Computed values

According to PET-OMAD-S (machine-learned potential), K₂CdSnCl₆ (space group R3̄, No. 148) has an elastic constant C44 of 6.53 GPa, a highest zone-centre vibration of the computed cell of 250.8 cm⁻¹, a Poisson's ratio (Hill average) of 0.384, a longitudinal speed of sound in a polycrystal of 3.430 km/s, a transverse speed of sound in a polycrystal of 1.488 km/s and an elastic Debye temperature of 163.2 K.

According to EAM (force field), Fe₄Pd₅ (space group I4/mmm, No. 139) (remark: doubtful: the cell is unstable against strain in DFT) has an elastic constant C44 of 84.62 GPa, a Poisson's ratio (Hill average) of 0.359, a longitudinal speed of sound in a polycrystal of 4.960 km/s, a transverse speed of sound in a polycrystal of 2.328 km/s and an elastic Debye temperature of 328.2 K.

According to PET-OMAD-S (machine-learned potential), Hg4S3Te (space group R3m) has an elastic constant C44 of 10.35 GPa, a Poisson's ratio (Hill average) of 0.387, a longitudinal speed of sound in a polycrystal of 2.964 km/s, a transverse speed of sound in a polycrystal of 1.271 km/s and an elastic Debye temperature of 141.8 K.

According to MACE-MPA-0 (machine-learned potential), Sr₂PtCo₃ (space group R3̄m, No. 166) has an elastic constant C44 of 32.59 GPa, a Poisson's ratio (Hill average) of 0.330, a longitudinal speed of sound in a polycrystal of 3.931 km/s, a transverse speed of sound in a polycrystal of 1.982 km/s and an elastic Debye temperature of 252.0 K.